Relaxed structures from a DFT study of an O vacancy holding one H in amorphous In-Si-Zn oxide (In:Si:Zn = 3:1:2)

They can include metastable forms and reference structures, such as a clean host or a free molecule. Learned potentials proposed many of the starting structures, and made any amorphous part.

A periodic cell (HIn30O84Si10Zn20, charge +1), relaxed in HSE06:
145
Lattice="12.1842 0 0 0 12.1842 0 0 0 12.1842" pbc="T T T"
O 9.326 4.051 0.133
Si 9.547 2.432 0.171
O 4.054 10.65 0.194
O 9.206 10.905 0.495
O 1.35 7.366 0.58
In 7.859 5.588 0.67
O 5.918 6.649 0.743
O 9.132 7.769 0.711
In 1.954 3.542 0.81
Si 2.563 10.961 0.776
O 2.404 0.392 0.875
O 3.843 2.631 0.875
O 0.307 4.702 0.903
Zn 4.816 4.504 1.048
In 11.359 7.422 0.999
O 3.687 7.911 1.209
O 3.073 5.327 1.318
In 5.856 11.235 1.294
Si 2.483 6.821 1.618
O 6.141 9.103 1.61
O 11.404 9.411 1.589
O 9.257 1.891 1.661
Si 5.25 7.747 1.748
O 6.257 1.558 1.752
In 8.351 9.366 1.778
Zn 9.265 0.033 2.191
O 2.181 10.387 2.262
In 3.406 1.334 2.626
Zn 11.671 4.603 2.58
O 8.383 5.165 2.573
O 1.65 2.679 2.736
O 5.874 4.099 2.676
O 7.588 11.243 2.668
O 11.032 6.39 2.782
Si 6.06 2.519 3.049
O 4.72 11.691 2.969
O 11.2 11.991 3.024
Zn 9.103 3.39 3.078
O 1.992 6.914 3.142
In 0.282 10.262 3.147
Zn 12.149 1.525 3.184
O 5.023 7.193 3.264
O 11.035 3.072 3.375
O 8.687 8.51 3.573
H 0.262 8.583 3.766
O 4.81 2.11 3.937
Zn 3.309 10.745 3.881
O 7.442 2.467 3.969
In 9.077 6.467 4.02
Zn 2.171 4.069 4.09
O 2.37 0.352 4.224
Zn 6.293 11.557 4.21
In 5.764 5.4 4.258
In 0.002 6.96 4.462
O 9.443 1.125 4.841
O 3.638 5.192 4.758
In 3.325 7.299 4.795
O 9.365 4.428 4.939
O 0.56 4.894 4.912
O 7.163 6.733 5.037
O 3.147 9.373 5.138
O 0.26 10.615 5.207
O 0.244 1.531 5.33
Si 8.005 1.628 5.283
Zn 11.498 3.391 5.265
In 7.772 9.023 5.321
In 10.699 11.723 5.301
Si 1.885 1.237 5.501
O 2.562 2.718 5.549
O 10.388 7.2 5.48
O 6.012 10.111 5.489
O 6.934 0.512 5.689
O 1.486 7.373 5.932
O 9.107 10.507 5.949
O 5.813 4.59 6.253
O 8.163 2.701 6.545
Si 9.12 4.074 6.471
In 1.215 9.359 6.547
In 3.945 3.878 6.567
Zn 1.186 5.619 6.716
O 4.52 7.441 6.841
In 4.532 9.534 6.834
O 2.033 0.49 6.906
O 10.581 3.567 7.064
In 6.553 6.421 7.062
Zn 9.955 7.736 7.22
O 8.473 5.278 7.304
O 7.822 8.165 7.261
O 10.902 11.976 7.427
Zn 0.195 0.998 7.543
Zn 6.394 11.938 7.461
Zn 9.019 11.443 7.609
O 2.738 5.191 7.751
O 11.795 5.592 7.801
O 2.746 9.892 7.842
O 11.795 8.844 7.876
O 5.578 1.419 7.964
Zn 7.443 2.184 8.42
O 3.507 2.763 8.417
O 5.742 10.386 8.421
Si 11.509 4.116 8.524
O 0.196 2.666 8.583
Zn 2.499 11.625 8.551
O 7.951 0.371 8.738
Zn 7.426 9.322 8.718
In 3.683 6.869 8.851
In 11.328 10.545 9.047
Si 4.478 1.65 9.086
O 5.799 6.354 9.061
O 9.794 7.147 9.053
O 9.147 10.252 9.277
O 0.749 11.992 9.265
O 7.283 3.764 9.363
In 8.672 5.316 9.382
In 11.957 7.174 9.443
In 2.251 4 9.543
O 10.246 4.022 9.569
O 1.809 7.518 9.639
O 3.708 0.377 9.745
O 0.39 4.747 9.874
In 5.606 4.526 10.191
In 0.058 1.38 10.43
O 3.691 5.208 10.408
O 4.35 8.451 10.41
O 5.055 2.347 10.461
Zn 5.354 10.287 10.48
O 7.174 9.088 10.654
O 11.222 9.097 10.671
In 8.525 11.743 10.738
In 9.2 8.167 10.816
O 10.804 12.004 10.751
O 7.833 6.361 10.931
Zn 6.081 7.471 10.886
O 1.76 2.51 11.086
O 11.007 6.58 11.337
In 2.474 8.504 11.323
O 8.506 1.657 11.361
Zn 3.306 1.331 11.544
In 11.243 4.539 11.47
O 6.451 11.898 11.556
In 6.514 1.963 11.934
O 11.117 2.341 11.89
O 1.497 10.311 11.897
O 6.362 4.087 12.115
In 11.32 10.564 12.132
